Au$_2$NiGeO$_4$ (P2/m, no. 10), absolute temperature 600 K by r2SCAN+U => third- to second-order force ratio F$_3$/F$_2$ in percent at classical thermal displacements 22, percentage contribution of four-phonon processes to the scattering of heat-carrying phonons 18, percent of lattice heat conduction due to interband phonon tunneling 4
Al$_9$Pt$_3$Ca$_2$ (Cmcm, no. 63) by DFT-r2SCAN => average on-site force constant of Ca 111 N/m, average on-site force constant of Pt 165 N/m, average on-site force constant of Al 131 N/m
Mg$_2$BaSi$_2$ (I4/mmm, no. 139) by DFT-r2SCAN => pressure coefficient of the highest-frequency mode 12.2 cm-1/GPa, mode gamma of the highest-energy phonon 1.83, min. Grüneisen γ (modes ≥ 50 cm-1) 0.8, bulk modulus B 53 GPa
MgCsH$_3$ (R$\bar{3}$m, no. 166) by DFT-r2SCAN => average on-site force constant of Cs 39 N/m, average on-site force constant of Mg 109 N/m, average on-site force constant of H 45 N/m
Cd$_5$Te$_4$Se (P3m1, no. 156) by r2SCAN+SOC (remark: The undoped crystal's own electrons and holes change the coefficient by 10 μV/K or more up to 10¹⁹ per cm³ at 900 K, and the second set's often at heavier doping and lower temperature too. Those values hang on the gap, and on giving electrons and holes the same relaxation time. r2SCAN usually makes a gap too narrow. HSE06 gives these bands a gap of 0.89 eV) => thermoelectric power of the undoped crystal at 300 K with density-of-states scattering -838 μV K⁻¹, thermoelectric power of the undoped crystal at 600 K with density-of-states scattering -459 μV K⁻¹, thermoelectric power of the undoped crystal at 900 K with density-of-states scattering -329 μV K⁻¹
Bi$_2$Ba$_2$S$_5$ (C2/m, no. 12) by HSE06+SOC => intrinsic carrier conc. (T = 600 K) 3.9e+14 per cm³, intrinsic carrier conc. (T = 900 K) 5.5e+16 per cm³
Rb2S3 (Cmc21) by r2SCAN+rVV10 => rms displacement of Rb along the a axis at 298 K 0.164 angstrom, square root of the b-axis mean-square displacement of Rb at 298 K 0.147 angstrom, 298 K rms displacement ⟨u_c²⟩^(1/2) of rubidium atoms 0.162 angstrom, rms displacement of S along the a axis at 298 K 0.140 angstrom, square root of the b-axis mean-square displacement of S at 298 K 0.155 angstrom, 298 K rms displacement ⟨u_c²⟩^(1/2) of sulfur atoms 0.156 angstrom
ZnCa$_2$F$_6$ (P2$_1$/c, no. 14), mobile electrons by HSE06+SOC => thermopower at 300 K for a doping level of 1e+18 cm⁻³ -422 μV K⁻¹, thermopower at 300 K for a doping level of 1e+19 cm⁻³ -230 μV K⁻¹, thermopower at 300 K for a doping level of 1e+20 cm⁻³ -77 μV K⁻¹